clean (0001) facet of Ru, reaction [C2H5O]* + Ru(dmbd)(CO)3 → [C2H5O]Ru(dmbd)(CO)2* + CO (Ru(dmbd)(CO)3 = tricarbonyl(2,3-dimethylbutadiene)ruthenium) at a full inhibitor layer of ethanol (bound by EtOH → C2H5O* + ½ H2; 5.7 per nm²), A = 1.57 nm², P = 10 Pa | transition-state theory on rev-vdW-DF2//r2SCAN+rVV10 (remark: not checked against measurements; a spectator ligand has slipped on or left its metal; an unconfirmed saddle; other bonds change too; the separated products may be too high; with estimated vibrations) | lg(r_net / s⁻¹) per site, competing pathways excluded, T = 150 °C -27.1 | lg(r_net / s⁻¹) per site, competing pathways excluded, T = 250 °C -22.5 | lg(r_net / s⁻¹) per site, competing pathways excluded, T = 350 °C -19.3
MoBr4 on I-precovered Mo(110) (5.3 I/nm²), slab cell with a surface area of 1.12 nm² | RPBE//rev-vdW-DF2 (remark: the same calculation in rev-vdW-DF2 missed its lab check on clean surfaces; the layer rearranges into a higher form than its reference, and a lower one may exist; an adsorbed state may be short-lived; it may split as it lands) | adsorption energy difference from the bare surface (positive if weaker) 3.65 eV